When Sr₂FeOsO₆ in Fm3̄m, No. 225 is calculated with r2SCAN+U (remark: has imaginary modes; without LO-TO splitting), the top zone-centre optical mode is 814 cm^-1. We ran r2SCAN on KNaLaNbO₅ in P4/nmm, No. 129 (remark: without LO-TO splitting) and found that its top zone-centre optical mode is 814 cm^-1. We ran r2SCAN+rVV10 on C₈H₈Cl₂CoN₂S₂ in C2/c, No. 15 (remark: without LO-TO splitting) and found that its top zone-centre optical mode is 3489 cm^-1. When WBrCl3 in P-1 is calculated with r2SCAN+U+rVV10 (remark: without LO-TO splitting), the top zone-centre optical mode is 357 cm^-1. We ran r2SCAN on BiTa₇O₁₉ in P6̄c2, No. 188 (remark: without LO-TO splitting) and found that its top zone-centre optical mode is 992 cm^-1. When SrAgW2O8 in P-1 is calculated with r2SCAN (remark: has imaginary modes; without LO-TO splitting), the top zone-centre optical mode is 921 cm^-1. When Be₃Mn₄Ge₃O₁₂S in P4̄3n, No. 218 is calculated with r2SCAN+U (remark: without LO-TO splitting), the top zone-centre optical mode is 879 cm^-1. We ran r2SCAN+U on LaBi₃Cr₄O₁₂ in Pm, No. 6 (remark: has imaginary modes; without LO-TO splitting) and found that its top zone-centre optical mode is 687 cm^-1. We ran r2SCAN+U on ZnCr₂TiO₆ in R3, No. 146 (remark: without LO-TO splitting) and found that its top zone-centre optical mode is 685 cm^-1. When Pd5ZnSe in P4/mmm is calculated with r2SCAN (remark: without LO-TO splitting), the top zone-centre optical mode is 219 cm^-1. We ran r2SCAN on Cr₂AlC (chromium aluminium carbide) in R3m, No. 160 (remark: without LO-TO splitting) and found that its top zone-centre optical mode is 664 cm^-1. When PdAuF₅ in C2/c, No. 15 is calculated with r2SCAN (remark: has imaginary modes; without LO-TO splitting), the top zone-centre optical mode is 511 cm^-1. When Li₆Zr₂O₇ in C2/c, No. 15 is calculated with r2SCAN (remark: without LO-TO splitting), the top zone-centre optical mode is 819 cm^-1. When Ba₆SeS₅ in C2/m, No. 12 is calculated with r2SCAN+rVV10 (remark: without LO-TO splitting), the top zone-centre optical mode is 221 cm^-1. When BaGaPaO5 in C2/c is calculated with r2SCAN (remark: has imaginary modes; without LO-TO splitting), the top zone-centre optical mode is 784 cm^-1. We ran r2SCAN on Fe₃Pd₅ in Cmmm, No. 65 (remark: without LO-TO splitting) and found that its top zone-centre optical mode is 232 cm^-1.